{"compound": "MoCl5 adsorbed on H-terminated Si(111), with one H on each top Si atom", "system": "coverage 0.87 per nm², intact", "method": "r2SCAN+rVV10", "remark": "the gap nearly closes, so it's sensitive to the cell and method", "smallest interatomic distance between non-bonded adsorbate Cl and surface H atoms [Å]": 2.92, "largest Mo-Cl bond length change upon adsorption [Å]": 0.035}
{"compound": "Si2Cl6 on 4H-polytype SiC(0001) whose top Si atoms each carry one H", "system": "coverage 1.02 per nm², intact", "method": "r2SCAN+rVV10", "smallest interatomic distance between non-bonded adsorbate Cl and surface H atoms [Å]": 3.05, "largest Si-Si bond length change, adsorbed minus free molecule [Å]": 0.030, "largest Si-Cl bond length change upon adsorption [Å]": 0.002}
{"compound": "PCl3 adsorbed on TiN(111), with a full layer of NH in the places of the next N", "system": "coverage 1.08 per nm², intact", "method": "r2SCAN+rVV10", "remark": "an idealized termination", "smallest interatomic distance between non-bonded adsorbate Cl and surface H atoms [Å]": 2.75, "largest P-Cl bond length change upon adsorption [Å]": 0.012}